Computed values

amorphous SiO₂ with a surface OH density of 4.1 nm⁻², band of the Si-O stretch of OH bonded to Si (the lower in wavenumber of 2 such; one mode per cell) at the reacting site before the step O-SiHCl2* + H2O → O-SiHCl(OH)* + HCl (earlier: SiHCl3 binds at O-H and loses Cl as HCl), computational cell 1.5 nm² in area | rev-vdW-DF2 (remark: one small patch, and a learned potential made the glass) | mean length of the stretching bonds 1.639 Å